1. GaFe3Ge2 [P6/mmm, No. 191]: r²SCAN C11 263 GPa, C12 79.7 GPa, C13 51.7 GPa, C33 262 GPa, C44 55.5 GPa
2. ordered Sr0.5Ca0.5RhN [P-4m2, No. 115]: r²SCAN number of electrons in occupied 4d states per Rh atom 8.0, band center ε_4d − E_F of occupied Rh states -2.42 eV, number of electrons in occupied 2p states per N atom 4.2, band center ε_2p − E_F of occupied N states -4.27 eV